Simulation summary

HISS+SOC gives a neutral S monovacancy (V(S)) (site 1 of 4) in TaNb₂MoS₈ (space group Pmm2, #25) (cell size N_atoms = 24) (remark: doubtful: the average over energy may be far from the value at the Fermi level itself, and can even change the other way) a density of states within about 0.4 eV of the Fermi level of 0.299 states/eV per atom. r2SCAN meta-GGA gives Be at a substitutional site (Be(Cr)) in α-chromium (1 of 32 replaced) a density of states within about 0.4 eV of the Fermi level of 0.631 states/eV per atom. HSE06 hybrid DFT gives NiZnAl₄ (space group I4₁/amd, #141) a density of states within about 0.4 eV of the Fermi level of 0.251 states/eV per atom. HSE06 hybrid DFT predicts that an As dopant on a Ge site (As(Ge)) in Sc₂V₂GeSi (space group P4mm, #99) (1 of 4 replaced) has a density of states within about 0.4 eV of the Fermi level of 0.399 states/eV per atom, a spin polarisation near the Fermi level of 22.99 %, a net spin moment of the cell of 5.272 μB and a largest spin moment on one atom of 0.292 μB. r2SCAN+rVV10 predicts that Pd₃CuGa₂ (space group P4/mmm, #123) has a density of states within about 0.4 eV of the Fermi level of 0.340 states/eV per atom. r2SCAN meta-GGA predicts that a Sb dopant on a Mo site (Sb(Mo)) in TaMoN (space group P4/nmm, #129) (1 of 8 replaced) has a density of states within about 0.4 eV of the Fermi level of 0.265 states/eV per atom. r2SCAN meta-GGA gives La₃AuAl₃Si₂ (space group P31m, #157) a density of states within about 0.4 eV of the Fermi level of 0.438 states/eV per atom. HSE06 hybrid DFT predicts that a Si dopant on a Ga site (Si(Ga)) (next to 12 Ga) in HfGa₇ (space group Fm-3m, #225) (1 of 28 replaced) has a density of states within about 0.4 eV of the Fermi level of 0.380 states/eV per atom. r2SCAN+D3(BJ) gives a neutral S monovacancy (V(S)) (site 1 of 2) in Pt₄S₂Se₅Te (space group P3m1, #156) (cell size N_atoms = 36) a density of states within about 0.4 eV of the Fermi level of 0.248 states/eV per atom. DFT (PBEsol) gives a Ti dopant on a vanadium site (Ti(V)) in VAgGa (space group P4/nmm, #129) (1 of 8 replaced) a density of states within about 0.4 eV of the Fermi level of 0.511 states/eV per atom. DFT (PBEsol) predicts that a neutral Cu antisite on the Ti site (Cu(Ti)) (14-fold site) in Ti₂Ni₂Cu₂InAl (space group P-4m2, #115) (cell size N_atoms = 32) has a density of states within about 0.4 eV of the Fermi level of 0.524 states/eV per atom. HSE06 hybrid DFT predicts that Mn substituting for Mo in MoAl5 (space group P6322) (1 in 6) has a density of states within about 0.4 eV of the Fermi level of 0.171 states/eV per atom. optB88-vdW predicts that a Nb dopant on a Ta site (Nb(Ta)) in tantalum monoboride (TaB) (space group Cmcm, #63) (1 of 14 replaced) has a density of states within about 0.4 eV of the Fermi level of 0.217 states/eV per atom. DFT (PBEsol) predicts that La₆As₂P₃S (space group C2/m, #12) has a density of states within about 0.4 eV of the Fermi level of 0.229 states/eV per atom. DFT-LDA gives a Si dopant on a Ge site (Si(Ge)) in a sheet of TaGeTe₄ (1 of 6 replaced) (remark: doubtful: the cells may differ in a second way, such as a distortion that only some of them made, so their differences needn't come from the stated change) a density of states within about 0.4 eV of the Fermi level of 0.360 states/eV per atom. r2SCAN meta-GGA gives Ba2IrCu (space group R3m) a density of states within about 0.4 eV of the Fermi level of 0.617 states/eV per atom. HSE06 hybrid DFT predicts that CaFe₂Si₂ (space group Fmmm, #69) (remark: doubtful: the cell isn't fully relaxed) has a density of states within about 0.4 eV of the Fermi level of 0.367 states/eV per atom, a spin polarisation near the Fermi level of -3.77 % and a largest spin moment on one atom of 2.654 μB. r2SCAN meta-GGA predicts that InCr3VTe8 (space group R3m) has a density of states within about 0.4 eV of the Fermi level of 0.314 states/eV per atom, a spin polarisation near the Fermi level of 74.79 % and a largest spin moment on one atom of 3.257 μB. HSE06 hybrid DFT gives Ti₈Si₂C₃N₃ (space group P-3m1, #164) a density of states within about 0.4 eV of the Fermi level of 0.237 states/eV per atom. r2SCAN meta-GGA gives MnFe₂Co₉ (space group P4/mmm, #123) a density of states within about 0.4 eV of the Fermi level of 0.712 states/eV per atom, a spin polarisation near the Fermi level of -62.72 % and a largest spin moment on one atom of 3.627 μB. SG4 predicts that Ti₃AuH₃ (space group Pm-3n, #223) has a density of states within about 0.4 eV of the Fermi level of 0.545 states/eV per atom. optB88-vdW predicts that W2Sn2Te3S5 (space group P1) (remark: doubtful: the cells may differ in a second way, such as a distortion that only some of them made, so their differences needn't come from the stated change) has a density of states within about 0.4 eV of the Fermi level of 0.478 states/eV per atom. r2SCAN meta-GGA gives a neutral Ta antisite on the Nb site (Ta(Nb)) (site 2 of 2) in Ta₃Nb₂CrC₆ (space group P3m1, #156) (cell size N_atoms = 48) a density of states within about 0.4 eV of the Fermi level of 0.306 states/eV per atom, a spin polarisation near the Fermi level of -2.65 %, a net spin moment of the cell of 8.885 μB and a largest spin moment on one atom of 2.287 μB. BEEF-vdW gives FeGa₅ (space group I4/mcm, #140) a density of states within about 0.4 eV of the Fermi level of 0.557 states/eV per atom, a spin polarisation near the Fermi level of -36.45 % and a largest spin moment on one atom of 1.171 μB. r2SCAN meta-GGA gives a neutral Zn antisite on the Mg site (Zn(Mg)) (site 1 of 2) in Mg₄LaZn₈ (space group C2/m, #12) (cell size N_atoms = 26) a density of states within about 0.4 eV of the Fermi level of 0.276 states/eV per atom. HSE12s gives a Nb dopant on a Ti site (Nb(Ti)) (site 1 of 5) in titanium aluminide (TiAl) (space group P3m1, #156) (1 of 20 replaced) a density of states within about 0.4 eV of the Fermi level of 0.658 states/eV per atom. MS-PBEl gives a Sb dopant on a Ge site (Sb(Ge)) (8-fold site) in Ca₅Ge₃ (space group I4/mcm, #140) (1 of 12 replaced) a density of states within about 0.4 eV of the Fermi level of 0.306 states/eV per atom. DFT (PBEsol) predicts that NbW₇ (space group R-3m, #166) has a density of states within about 0.4 eV of the Fermi level of 0.420 states/eV per atom. MS2 gives MoVPt₂Se₈ (space group P2, #3) (remark: doubtful) a density of states within about 0.4 eV of the Fermi level of 0.316 states/eV per atom, a spin polarisation near the Fermi level of -26.11 % and a largest spin moment on one atom of 1.463 μB. HSE06 hybrid DFT predicts that a Cu dopant on a Ni site (Cu(Ni)) in CaNi₂O₅ (space group Pmmn, #59) (1 of 8 replaced) has a density of states within about 0.4 eV of the Fermi level of 0.007 states/eV per atom, a net spin moment of the cell of 7 μB and a largest spin moment on one atom of 0.864 μB. DFT (PBEsol) gives YScIr (space group Pnma, #62) a density of states within about 0.4 eV of the Fermi level of 0.963 states/eV per atom. DFT (PBEsol) predicts that a neutral Ga monovacancy (V(Ga)) in Ta₆GaSb (space group Pm-3, #200) (cell size N_atoms = 32) has a density of states within about 0.4 eV of the Fermi level of 1.019 states/eV per atom.